Calculated properties

When rupture of the silicon–carbon bond of the low-k organosilicate model compound Si(OH)3-CH3 by HF in an aqueous medium (microsolvated by 2 extra waters, 1 mol/L etchant, associative route, not the most favorable path found) is calculated with ωB97M-V/SMD//B3LYP-D4 (remark: this method missed its lab check), the activation free energy at 25 °C (largest rise from the reactants or any earlier minimum) is 174.0 kJ/mol.
When cleavage of the Si-N bond of Si(NHSiH3)2F-NHSiH3, a cluster model of Si3N4, by ethanoic acid in aqueous solution (microsolvated by 3 extra waters, 1 mol/L etchant, associative route, not the most favorable path found) is calculated with ωB97M-V/SMD//B3LYP-D4 (remark: this method missed its lab check; ωB97M-V's Si-N barriers are far below those from measured etch rates), the activation free energy at 25 °C (largest rise from the reactants or any earlier minimum) is 57.4 kJ/mol.
We ran ωB97M-V/C-PCM//B3LYP-D4 on the aqueous cleavage of the Ge-O bond of Ge(GeH3)3-OH (a cluster model of germanium) by OH⁻ (associative attack at 1 molar etchant, with 3 more water molecules included explicitly) (remark: this method missed its lab check; rough, as its top isn't a saddle) and found that its activation free energy at 25 °C (largest rise from the reactants or any earlier minimum) is 44.3 kJ/mol and its common logarithm of the transition-state theory (TST) rate per bond per second in 1 molar etchant at 25 °C is 5.0.
We ran r2SCAN-D4/SMD//B3LYP-D4 on the aqueous cleavage of the Si-C bond of SiF3-C≡CH (a cluster model of a low-k film, as made or after a plasma) by OH⁻ (microsolvated by 3 extra waters, 1 mol/L etchant, associative route, not the most favorable path found) (remark: this method missed its lab check; rough, as a constrained structure stands in for a saddle) and found that its activation free energy at 25 °C (largest rise from the reactants or any earlier minimum) is 78.9 kJ/mol.